{"compound": "monoclinic Ga1 In1 O4 Zn1", "space_group": "P2/m", "system": "Ir dopant on a Ga site, Ga and Zn ordered in rows, charge +1, spin 1/2, about Cs symmetry, nucleus: O with 1 Ir at 1.89 Å, 2 Zn at 2.05 to 2.07 Å and 1 Ga at 2.23 Å, 1.89 Å from the atom with the most spin", "method": "r²SCAN on HSE06 geometries", "remark": "in a test radical the isotropic part was over 25% off the all-electron value", "isotropic ¹⁷O hyperfine coupling a [MHz]": -19.3, "axial ¹⁷O hyperfine coupling b (A∥ = a + 2b) [MHz]": -21.4}
{"compound": "quartz (SiO₂)", "space_group": "P3₂21", "system": "missing O atom adjacent to an As dopant on a Si site, charge 0, spin 1/2, about C1 symmetry, nucleus: O with 2 Si at 1.62 to 1.63 Å, 1.63 Å from the atom with the most spin", "method": "PBEsol on HSE06 geometries", "isotropic ¹⁷O hyperfine coupling a [MHz]": -72.0, "axial ¹⁷O hyperfine coupling b (A∥ = a + 2b) [MHz]": -5.56, "quadrupole coupling eQVzz/h of ¹⁷O [MHz]": -5.26, "net spin on the atom (in its Voronoi cell) [electrons]": 0.041}